Simulation summary

Calculations on CuIr3 (Cmmm) (+1.2% uniaxial strain along [100]) with PET-OMat-S (machine-learned potential) yield a total energy per atom referenced to zero strain of 1.789 meV atom⁻¹ and a uniaxial tensile stress (negative in compression) of 3.287 GPa.